{"formula": "Ti₅Nb₃CN₇", "sg": "Cm", "xc": "optB88-vdW", "density of states within about 0.4 eV of the Fermi level [states/eV per atom]": 0.421}
{"formula": "hafnium zirconium nitride HfZr₆N₇", "sg": "I4/mmm", "case": "substitutional carbon on the nitrogen site (site 1 of 4), 7.14% C doping", "xc": "DFT-r2SCAN", "density of states within about 0.4 eV of the Fermi level [states/eV per atom]": 0.303}
{"formula": "Ti-Sn compound Ti₂Sn", "sg": "P6₃/mmc", "case": "substitutional bismuth on the titanium site (11-fold site), 1/24 substitution", "xc": "optB86b-vdW", "density of states within about 0.4 eV of the Fermi level [states/eV per atom]": 0.995}
{"formula": "LiPd2", "sg": "Fd-3m", "case": "neutral Pd vacancy, 24-atom cell", "xc": "DFT-HSE06", "density of states within about 0.4 eV of the Fermi level [states/eV per atom]": 0.390}
{"formula": "Cr-Pt-Al compound CrPt₂Al₄", "sg": "C2/m", "case": "substitutional silicon on the aluminum site (11-fold site), 1/24 substitution", "xc": "DFT-r2SCAN", "density of states within about 0.4 eV of the Fermi level [states/eV per atom]": 0.171, "spin polarisation near the Fermi level [%]": -1.22, "largest spin moment on one atom [μB]": 3.290}
{"formula": "Sc2TiRh5B2", "sg": "P4/mbm", "case": "C substituting for B, 1 in 8", "xc": "DFT-PBEsol", "density of states within about 0.4 eV of the Fermi level [states/eV per atom]": 0.334}
{"formula": "barium magnesium silver germanide BaMg₂AgGe", "sg": "I4mm", "case": "substitutional zinc on the germanium site, 1/5 substitution", "xc": "DFT-HSE06", "density of states within about 0.4 eV of the Fermi level [states/eV per atom]": 0.406}
{"formula": "NiAs-type aluminum monophosphide", "sg": "P6₃/mmc", "case": "substitutional iridium on the aluminum site, 1/24 substitution", "xc": "DFT-r2SCAN", "density of states within about 0.4 eV of the Fermi level [states/eV per atom]": 0.122}
{"formula": "TaPdZn2", "sg": "P4/mmm", "case": "neutral Pd-on-Ta antisite, 32-atom cell", "xc": "DFT-PBEsol", "density of states within about 0.4 eV of the Fermi level [states/eV per atom]": 0.475}
{"formula": "barium calcium tin oxide Ba₃CaSn₂O₉", "sg": "P-3m1", "case": "neutral oxygen vacancy (next to 1 Ca and 1 Sn), periodic cell with 30 atoms", "xc": "DFT-r2SCAN", "density of states within about 0.4 eV of the Fermi level [states/eV per atom]": 0.633}
{"formula": "AlIn₂N₂Sb", "sg": "Cm", "xc": "DFT-PBEsol", "density of states within about 0.4 eV of the Fermi level [states/eV per atom]": 0.188}
{"formula": "Al₃BN₂P₂", "sg": "P3m1", "case": "neutral phosphorus vacancy (3-fold site), periodic cell with 32 atoms", "xc": "r2SCAN-L", "density of states within about 0.4 eV of the Fermi level [states/eV per atom]": 0.111}
{"formula": "Pd-In compound Pd₃In", "sg": "Pm-3m", "case": "substitutional niobium on the indium site, 1/8 substitution", "xc": "DFT-PBEsol", "density of states within about 0.4 eV of the Fermi level [states/eV per atom]": 0.643}
{"formula": "La-Pd compound La₃Pd", "sg": "Cmcm", "xc": "DFT-r2SCAN", "density of states within about 0.4 eV of the Fermi level [states/eV per atom]": 1.279}
{"formula": "ScTeS", "sg": "Cmcm", "case": "neutral O interstitial, 36-atom cell", "xc": "DFT-PBEsol", "density of states within about 0.4 eV of the Fermi level [states/eV per atom]": 0.268}
{"formula": "tantalum gallium phosphide Ta₄GaP", "sg": "P4/mcc", "xc": "DFT-PBEsol", "density of states within about 0.4 eV of the Fermi level [states/eV per atom]": 0.535}
{"formula": "BaSrMgTaO₆", "sg": "F-43m", "xc": "TM", "density of states within about 0.4 eV of the Fermi level [states/eV per atom]": 0.674}
{"formula": "Hf-W-Pt compound Hf₂WPt", "sg": "Cmmm", "xc": "DFT-HSE06", "density of states within about 0.4 eV of the Fermi level [states/eV per atom]": 0.518}
{"formula": "YNi2GeP", "sg": "I4mm", "case": "neutral P interstitial, 25-atom cell", "xc": "DFT-r2SCAN", "density of states within about 0.4 eV of the Fermi level [states/eV per atom]": 0.405}
{"formula": "full-Heusler MnCo₂Al", "xc": "DFT (LDA)", "density of states within about 0.4 eV of the Fermi level [states/eV per atom]": 0.763, "spin polarisation near the Fermi level [%]": 71.18, "largest spin moment on one atom [μB]": 2.500}
{"formula": "Ta-Ti-Pt-Al compound TaTiPtAl₃", "sg": "P6₃mc", "xc": "DFT (LDA)", "density of states within about 0.4 eV of the Fermi level [states/eV per atom]": 0.704}
{"formula": "Ta-Au compound Ta₂Au", "sg": "Fmmm", "case": "substitutional zirconium on the tantalum site, 8.33% Zr doping", "xc": "r2SCAN+SOC", "density of states within about 0.4 eV of the Fermi level [states/eV per atom]": 0.680}
{"formula": "Co-Ni-Pt-Pd compound Co₂Ni₇PtPd₂", "sg": "I4mm", "xc": "DFT-r2SCAN", "density of states within about 0.4 eV of the Fermi level [states/eV per atom]": 1.097, "spin polarisation near the Fermi level [%]": -72.11, "largest spin moment on one atom [μB]": 2.035}
{"formula": "Zr₂VCN₂", "sg": "P3m1", "case": "substitutional iron on the vanadium site, 1/4 substitution", "xc": "DFT-r2SCAN", "density of states within about 0.4 eV of the Fermi level [states/eV per atom]": 0.271, "spin polarisation near the Fermi level [%]": 1.41, "net spin moment of the cell [μB]": 3.612, "largest spin moment on one atom [μB]": 2.465}